Computed values

crystal	case	functional	remark	shortest C_ads–Ti_surf bond distance [Å]	shortest Ga_ads–O_surf bond distance [Å]	maximum change in Ga–C bond length upon adsorption [Å]	maximum change in C–H bond length upon adsorption [Å]
GaMe3 adsorbed on bare tetragonal SrTiO3(001), TiO2-ended	intact molecule, surface coverage 0.83 nm^-2	r2SCAN+rVV10	the real surface's reconstruction is left out	2.58	1.98	0.082	0.011